## Si: the Si(001) surface with 3 N and 2 O added, structure 12489c
PBEsol results
energy relative to the starting structure: 0.60 eV